DFT results

compound; space group; theory; shortest distance from Ge to its first shell of neighbours [Å]; longest distance from Ge to its first shell of neighbours [Å]
GeSi2O6; C2; GGA-PBE; 1.754; 1.756